rev-vdW-DF2 gives TaRuRhAl (space group P4mm, No. 99) an atomic volume of 14.6 Å3/atom.

GGA-PBEsol gives antiperovskite MgCNi3 (biaxial ε∥ = -1.2%, (001) plane) an atomic volume of 10.6 Å3/atom.